Calculated properties

BaSiTe₃ (space group P1̄) | r2SCAN+rVV10 | net magnetic moment: 0.0 μB/atom
La₂CoSi (space group P2₁/m) | DFT (r2SCAN) | net magnetic moment: 0.0 μB/atom
beta′-AgZn (space group Pm-3m) | DFT (r2SCAN) | net magnetic moment: 0.0 μB/atom
Ca₄H₆O (space group P6₃mc) | hybrid DFT (HSE06) | net magnetic moment: 0.0 μB/atom
AsSeS (space group C2/m) | r2SCAN+rVV10 | net magnetic moment: 0.0 μB/atom
CoNi (space group P6̄m2) | DFT (r2SCAN) | net magnetic moment: 1.3 μB/atom; vs experiment: Co0.5Ni0.5 (alloy, Fm-3m): saturation moment per atom = 1.14 μB
calcium magnesium tungstate (Ca₂MgWO₆) (space group P2₁/c) | DFT (r2SCAN) | net magnetic moment: 0.0 μB/atom
Sc₂Mn₁₂GaGe₁₁ (space group P6̄m2) | DFT (r2SCAN) | net magnetic moment: 0.0 μB/atom